First-principles data

| crystal | symmetry | theory | result |
|---|---|---|---|
| zinc iron rhodium oxide ZnFeRhO₄ | Imma, no. 74 | r2SCAN+U | lowest optical vibration at Γ 131 cm⁻¹ |
| chalcopyrite lithium indium telluride | - | r2SCAN+rVV10 | lowest optical vibration at Γ 43 cm⁻¹; highest vibration at Γ, with the longitudinal shift 334 cm⁻¹; mean frequency of the polar vibrations 104 cm⁻¹ |
| sodium manganese silicate | Pc, no. 7 | r²SCAN | lowest optical vibration at Γ 94 cm⁻¹ |
| FeLaCaSbO₆ | P1, no. 1 | r2SCAN+U | lowest optical vibration at Γ 85 cm⁻¹ |
| sodium palladium phosphide Na₂PdP | Cmcm, no. 63 | r2SCAN+rVV10 | lowest optical vibration at Γ 48 cm⁻¹; highest vibration at Γ, without the longitudinal shift 355 cm⁻¹ |
| gadolinium copper oxide GdCuO₃ | R3̄c, no. 167 | r2SCAN+U | lowest optical vibration at Γ 39 cm⁻¹ |
| wittichenite-type Cu₃SbS₃ | - | r2SCAN+rVV10 | lowest optical vibration at Γ 37 cm⁻¹; highest vibration at Γ, with the longitudinal shift 352 cm⁻¹; mean frequency of the polar vibrations 96 cm⁻¹ |
| lanthanum iron oxide La₃FeO₆ | Cmc2₁, no. 36 | r2SCAN+U | lowest optical vibration at Γ 67 cm⁻¹ |
| MgPd₆Tl intermetallic | I4mm, no. 107 | r²SCAN | lowest optical vibration at Γ 84 cm⁻¹; highest vibration at Γ, without the longitudinal shift 256 cm⁻¹ |
| NiMnO₃H | Cmc2₁, no. 36 | r²SCAN | lowest optical vibration at Γ 107 cm⁻¹ |
| potassium molybdenum oxide K₃MoO₄ | Pmn2₁, no. 31 | r²SCAN | lowest optical vibration at Γ 51 cm⁻¹ |
| La3InTe6 | P21/m | r2SCAN+rVV10 | lowest optical vibration at Γ 14 cm⁻¹; highest vibration at Γ, with the longitudinal shift 188 cm⁻¹; mean frequency of the polar vibrations 33 cm⁻¹ |
| FeLi₄Si₂O₇ | Cc, no. 9 | r2SCAN+U | lowest optical vibration at Γ 100 cm⁻¹ |
| FeSrSbO₅ | C2/c, no. 15 | r²SCAN | lowest optical vibration at Γ 59 cm⁻¹ |
| Ca₄FeAl₅Si₆O₂₆H₂ | Pm, no. 6 | r2SCAN+U | lowest optical vibration at Γ 66 cm⁻¹ |
| calcium copper silicide CaCu₂Si₂ | I4/mmm, no. 139 | GGA-PBEsol | lowest optical vibration at Γ 107 cm⁻¹; highest vibration at Γ, without the longitudinal shift 409 cm⁻¹; frequency of Ca in step with its own copies 187.7 cm⁻¹ |